Computed values

At the MACE-MPA-0 (machine-learned potential) level, V14PdIr (Pm-3m) shows a G_Hill of 58.27 GPa, a VRH-averaged elastic modulus E of 159.1 GPa, a maximum phonon frequency at Γ (simulation cell) of 273.6 cm-1, a formation energy referenced to the Im3̄m phases of V₇Ir and V₇Pd of 2.316 meV per atom, a Voigt-Reuss-Hill Poisson ratio ν_VRH of 0.365 and a longitudinal acoustic velocity (polycrystalline average) of 5.941 km/s.

According to r2SCAN meta-GGA, tetragonal Al₂Rh₂Ca (P4/mbm, no. 127) has an enthalpy of formation of -0.84 eV atom⁻¹.

At the DFT-LDA level, Ca2Cu3ZnGe4 (P-4m2) shows a density of electronic states g(E) within roughly 0.4 eV on either side of the Fermi level of 0.326 states/eV per atom.

At the r²SCAN+D3(BJ) level, a Cl dopant on an O site (Cl_O) (site 1 of 4) in orthorhombic Ru₃Ba₄O₁₀ (Cmce, no. 64) (1 in 20) shows a density of electronic states g(E) within roughly 0.4 eV on either side of the Fermi level of 0.341 states/eV per atom, a spin polarization near the Fermi level of -46.42 %, a total spin magnetic moment of the cell of 6.988 Bohr magnetons and a largest local spin magnetic moment μ_spin of 1.072 Bohr magnetons.

At the DD-r²SCANH level, GaAg₂MgF₇ weberite shows a calculated widest band gap in the vicinity of the Fermi level of 6.688 eV and a calculated HOMO-LUMO energy gap ΔE_HL of 6.688 eV.

At the PBEsol+D3(BJ) level, orthorhombic Ga₃PAs₂ (Cmc2₁, no. 36) shows a calculated VBM–CBM gap of 0.72 eV.

At the GGA-PBEsol level, the (100) surface of Mg3ZnGa4 (Immm) (6.0 Å film) shows a density of electronic states g(E) within roughly 0.2 eV on either side of the Fermi level of 0.400 states/eV per atom.

According to r2SCAN meta-GGA, a (101̄0)-oriented slab of GaFe₃ (about 13 Å thick, with Ni for the outermost Fe) has an electron work function of 4.84 eV.

At the GGA-PBEsol level, monoclinic Sn₃CuNi₃(0 1 0) (Cm, no. 8) (10.1 Å film) shows an E_surf of 1.24 J/m2.

According to r²SCAN+rVV10, Mn substituting for Al in Co2AlSi2 (P-3m1) (1 in 6) has a density of electronic states g(E) within roughly 0.4 eV on either side of the Fermi level of 0.338 states/eV per atom, a spin polarization near the Fermi level of -2.71 %, a total spin magnetic moment of the cell of 3.952 Bohr magnetons and a largest local spin magnetic moment μ_spin of 3.357 Bohr magnetons.

At the r2SCAN meta-GGA level, tetragonal SnIn₂Ti₅ (I4/mmm, no. 139) shows a V/N of 18.4 Å³ per atom.

According to r2SCAN meta-GGA, an Ag dopant on a Cu site (Ag_Cu) (6-fold site) in cubic Cu₃Ti₃O (Fd3̄m, no. 227) (1 in 12) has a lattice parameter along the a axis of 11.22 Å, an average distance from the dopant site to its 6 nearest neighbors of 2.514 Å and a relative change in volume per atom of 1.849 %.

According to GGA-PBEsol, a Sr dopant on a K site (Sr_K) in monoclinic ordered Cs₀.₅K₀.₅O (C2/c, no. 15) (1 in 8) has an energy of substitution of -0.45 eV.

At the r2SCAN meta-GGA level, B19 PdTi(1 0 0) (13.6 Å film) shows a density of electronic states g(E) within roughly 0.2 eV on either side of the Fermi level of 1.205 states/eV per atom.

According to DFT-LDA, a substitutional K impurity at the Ti site in B11 TiAg (1 in 16) (remark: doubtful: it includes the strain energy of another functional's geometry) has an energy of substitution of 4.61 eV.

At the optB88-vdW level, the neutral Sb vacancy (V_Sb) (4-fold site) in rhombohedral Mg₄RbSb₃ (R3̄m, no. 166) (32-atom cell, from the pure elements) (remark: doubtful: it includes the strain energy of another functional's geometry) shows a ΔE_f of 2.80 eV.

At the HSE06 hybrid DFT level, the (110) surface of ZrRuSb (F-43m) (11.1 Å film) shows an electron work function of 3.86 eV.

According to TASK, a (100)-oriented slab of Tl₃Na₂Br₅ (about 13 Å thick (on the ordered crystal's own axes)) has an ionisation energy of 5.97 eV.

According to r2SCAN meta-GGA, the (10-10) surface of MgSc2SnO6 (P-3m1) (11.6 Å film) has an E_surf of 0.80 J/m2.

At the GGA-PBEsol level, rhombohedral Al₃CuIr₂Ru₂(112̄0) (R3̄m, no. 166) (6.3 Å film) shows an E_surf of 2.52 J/m2.

According to r2SCAN meta-GGA, monoclinic SnSiGe₂C (Cm, no. 8) has a crystal density of 5.222 g/cm³, an average nearest-neighbor distance of 2.205 Å, a lattice parameter along the a axis of 12.46 Å, a unit cell dimension b of 3.760 Å, a length of lattice vector c of 9.430 Å and a conventional-cell β of 118.9 degrees.

According to PBEsol+DMFT, a Ta dopant on a vanadium site (Ta_V) (site 4 of 5) in orthorhombic AuV₁₂Si₃ (Pmmm, no. 47) (1 in 24) has a largest long-lived d-shell local moment in the paramagnetic state of 0.416 Bohr magnetons and a maximum equal-time d-shell moment of 1.924 Bohr magnetons.

According to GFN1-xTB (tight binding), a Bi dopant on a Ge site (Bi_Ge) (site 3 of 3) in orthorhombic ordered Ge₀.₁₈₇₅Si₀.₈₁₂₅ (Pmm2, no. 25) (8.33% Bi) has a calculated HOMO-LUMO energy gap ΔE_HL of 0.000 eV.

At the PBEsol+SOC level, tetragonal Co₂TiSc (P4/mmm, no. 123) shows a magnetization M of 0.27 μ_B/atom.

According to r2SCAN meta-GGA, tetragonal Co₅Si(1 1 0) (P4/mmm, no. 123) (9.1 Å film) has an electron work function of 4.64 eV.

According to SevenNet-l3i5 (machine-learned potential), a neutral Pd-on-Co antisite (next to 1 Pd and 6 Te) in Co2PdNiTe6 (R3) (30-atom cell, from the pure elements) has a ΔE_f of -0.58 eV.

At the GGA-PBEsol level, rhombohedral Zn₂PdBa (R3m, no. 160) shows an enthalpy of formation of -0.41 eV atom⁻¹.

According to PBEsol+SOC, cubic plutonium antimonide(0 0 1) (Fm3̄m, no. 225) (9.2 Å film) has an electron work function of 3.89 eV.

According to BEEF-vdW, tetragonal La₄GeAs₂ (I4̄2d, no. 122) has a density of electronic states g(E) within roughly 0.4 eV on either side of the Fermi level of 0.862 states/eV per atom.

According to r2SCAN meta-GGA, monoclinic Ni₄Pd₃Co₂(0 0 1) (C2/m, no. 12) (5.5 Å film) has an E_surf of 2.01 J/m2.

According to optB88-vdW, the neutral Mg vacancy (V_Mg) in rhombohedral InMg₂N (R3̄m, no. 166) (28-atom cell, from the pure elements) (remark: doubtful: it includes the strain energy of another functional's geometry) has a ΔE_f of 3.03 eV.

At the HSE06 hybrid DFT level, the (11-20) surface of RaGaAs (P3m1) (8.7 Å film) shows a calculated E_g (direct) of 0.994 eV.